Simulation summary

formula; space group; case; functional; dopant's formation energy in mid-gap [eV]
Dy9F11H4O15Y6; #8; Ca incorporated on the Dy sublattice (Ca_Dy); the study of a defect (r2SCAN, against HSE06's band edges); 1.32
Al6Ga8O32Sr12Te; #82; Na incorporated on the Sr sublattice (Na_Sr); the study of a defect (r2SCAN, against HSE06's band edges, with one trapped carrier's self-interaction removed); 0.41